Hf2TaIr in P4/mmm, (110) surface, 9.2 Å film; hybrid DFT (HSE06); electronic DOS in a window of about ±0.2 eV centered on the Fermi energy: 0.647 states/eV per atom
Pt8PdAl2 (100) surface in C2/m, 13.3 Å thick; HISS; electronic DOS in a window of about ±0.2 eV centered on the Fermi energy: 0.400 states/eV per atom
Pt5Se6Te4 in P-3m1, In substituting for Pt (next to 3 Se and 3 Te), 1 in 20; HSE06+D3(BJ) (remark: doubtful: it includes the strain energy of another functional's geometry); energy of substitution: 0.06 eV
Cd5ZnSe6 in P31m; DFT (r2SCAN); ΔEf: -0.76 eV/atom